Simulation summary

compound, space group, system, method, remark, result
"amorphous SiO2 with 4.1 OH per nm², carrying the product of O-H* + Mo(PhEt)2 → O-Mo(PhEt)(PhEt·H)*", -, "H2 adsorbed, lateral cell area: 1.45 nm²", rev-vdW-DF2//r²SCAN+rVV10, not checked against measurements; one patch of a glass that a learned potential made; the precursor's own reaction is doubtful; the slab has a lower form, "adsorption energy for molecular (undissociated) adsorption, negative if favorable -0.08 eV"
am-InGaZnO4, -, "O atom (neighbours Ga at 1.83 Å (which has 3 O), Ga at 1.92 Å (5 O), Zn at 1.92 Å (4 O); 3.72 Å from the defect) at an O vacancy holding one H (charge 0; as H on metal; the missing O was bonded to 1 Ga and 2 Zn; nearest metals Zn at 1.9 Å, Ga at 1.9 Å, Zn at 2.2 Å, Ga at 2.8 Å and Zn at 2.9 Å)", r²SCAN, a learned potential made the glass; the structure isn't a minimum in HSE06; this form is never the stable one in HSE06, s-orbital spin population in the atom's PAW sphere 0.004 electrons; α minus β p-electron population in the atom's PAW sphere 0.075 electrons
gas-phase reaction Si(CH3)3(NHSi(CH3)3) + Si(OH)(NH2)3 → Si(CH3)3(OSi(NH2)3) + Si(CH3)3(NH2), -, second reactant: a molecular model of a silanol on nitride; surface modeled: silicon nitride, ωB97M-V//ωB97X-D3(BJ), -, Eckart κ(T) for the highest transition state at T = 100 °C 1; Eckart κ(T) for the highest transition state at T = 200 °C 1; Eckart κ(T) for the highest transition state at T = 300 °C 1; Eckart κ(T) for the highest transition state at T = 400 °C 1
B1 N1, #216, "boron–nitrogen divacancy (VB–VN), charge -1, spin 1/2, about Cs symmetry, nucleus: B with 4 N at 1.47 to 1.59 Å, 3.05 Å from the atom with the most spin, mean of 2 alike", r²SCAN on HSE06 geometries, in a test radical the isotropic part was over 25% off the all-electron value, a_iso(¹¹B) -4.90 MHz; dipolar hyperfine coupling T of ¹¹B (A∥ = a_iso + 2T) 0.77 MHz
"Sn:Hf0.5Zr0.5O2, tetragonal P42/nmc, 6.25% cation-site substitution with 1.56% O-site vacancies that are not charge-compensated", -, "relaxed lattice parameters and positions (zero stress), one Hf15Zr15Sn2O63 SQS, no configurational averaging", r²SCAN+rVV10, this method missed its lab check, total energy difference with respect to the polar Pca2_1 polymorph 38.0 meV per formula unit
ScRhSi, Pnma, "r2SCAN structure, axes b < a < c", PBEsol + Boltzmann transport with a constant mean free path, not checked against measurements, "transverse ordinary magnetoresistance Δρ/ρ0 (three-axis mean, B × mean free path = 100 T·nm) 0.51 %; transverse ordinary magnetoresistance Δρ/ρ0 (three-axis mean, B × mean free path = 1000 T·nm) 22 %; three-axis-averaged longitudinal orbital magnetoresistance at Bλ = 100 T·nm 0.20 %; three-axis-averaged longitudinal orbital magnetoresistance at Bλ = 1000 T·nm 8.2 %"
the gas-phase dissociative ionization e⁻ + SiMe2(nPr) → SiMe2⁺ + nPr + 2 e⁻, -, -, CCSD(T)//ωB97X-D3(BJ), not checked against measurements, minimum energy thermochemically required for the reaction at 0 K 10.36 eV
cubic Y2O3, -, tungsten interstitial (W_i), HSE06, "a lower state may be missing; spin-orbit coupling matters here, and is left out; less sure for a partly filled d or f shell; a charge may not be stable; the host's gap may be too narrow; this method missed its lab check", charge-state transition level (5+/4+) referenced to the VBM 1.73 eV; charge-state transition level (5+/4+) under the CBM 3.92 eV; charge-state transition level (3+/2+) referenced to the VBM 3.28 eV; charge-state transition level (3+/2+) under the CBM 2.37 eV; charge-state transition level (2+/+) referenced to the VBM 3.50 eV; charge-state transition level (2+/+) under the CBM 2.15 eV
bare Mo(110), -, "band of the in-plane vibration of H bonded to three Mo (mixed with the up-and-down vibration of H bonded to three Mo; 2 modes per cell) at the reacting site after the step EtSH → SEt* + H* (EtSH dissociates at a bond to H), 1.1 nm² cell", PBEsol, such values missed their lab check in r2SCAN+rVV10; the product may have lower forms, harmonic vibrational frequency (intensity-weighted average) 771 cm-1
TiN(100) (clean surface), -, "reaction [C2H5O]* + Ru(EtCp)(dmpd) → dmpd* + [C2H5O]Ru(EtCp) (Ru(EtCp)(dmpd) = (2,4-dimethylpentadienyl)(ethylcyclopentadienyl)ruthenium) at a full inhibitor layer of ethanol (bound by EtOH → C2H5O* + ½ H2; 6.7 per nm²), less one molecule per cell,, lateral cell area: 1.78 nm²", optB88-vdW//r²SCAN+rVV10, "not checked against measurements; from a constrained structure, not a true saddle", transition-state energy referenced to the reactants at infinite separation 4.94 eV; reaction barrier from the adsorbed state 5.85 eV
O replacing one Se atom in isolated 1L pentagonal PdSe2, -, -, HSE06, such values missed their lab check, charge-state transition level (0/-) referenced to the VBM 2.31 eV; charge-state transition level (0/-) under the CBM -0.10 eV; ε(0/-1) − E_vac -3.66 eV
amorphous Al2O3 with 7.2 OH/nm², -, "MoCl5 adsorbed on a full inhibitor layer of bis(dimethylamino)dimethylsilane (bound by SiMe2(NMe2)2 + H* → SiC4H12N* + C2H7N; 1.8 per nm²), lateral cell area: 1.11 nm²", HSE06-D3(BJ)//r²SCAN+rVV10, not checked against measurements; it binds more strongly between the inhibitors; one patch of a glass that a learned potential made; the slab has a lower form, "adsorption energy for molecular (undissociated) adsorption, negative if favorable -0.66 eV"
amorphous In-Ga-O with In:Ga = 1:1, -, "O atom (bonded to 2 In and 1 Ga; 3.63 Å from the defect) at an O vacancy holding one H (charge +1; as H on metal; the missing O was bonded to 2 In and 1 Ga; nearest metals Ga at 1.7 Å, In at 2.1 Å, In at 2.8 Å, Ga at 3.1 Å and Ga at 3.2 Å)", HSE06 on r²SCAN geometries, such values missed their lab check; a learned potential made the glass, ¹⁷O QCC (C_Q) 6.13 MHz
elementary step Cu(CH3N(CH3)CH2C(CH3)O)(ads) → Cu(ads) + CH3N(CH3)CH2C(CH3)O(ads) on the Cu(111) surface, -, -, r²SCAN+rVV10//rev-vdW-DF2, this method puts whole depositions too far uphill, ΔrE for separately adsorbed species 0.65 eV
"aqueous conversion of [Ag(SO4)(H2O)3]⁻ (distorted tetrahedral, singlet, ligand bound by 1 sulfuryl O) to [Ag(SO4)(H2O)]⁻ (linear, singlet, ligand bound by 1 sulfuryl O)", -, "balanced by liquid water; ligand, in any protonation state: sulfate", LC-ωPBE-D3(BJ)/SMD//B3LYP-D4 with no outer waters, not checked against measurements; a structure keeps a stray imaginary mode, ΔG° at 25 °C -7.7 kJ/mol
gaseous InBr3(NMe3), -, -, PBE0-D3(BJ), -, "coordination bond length In-Br, central atom to ligand 2.478 angstrom; coordination bond length In-N, central atom to ligand 2.292 angstrom; IAO partial charge of the central In atom 0.76 e; net Bader charge on the In center 1.49 e"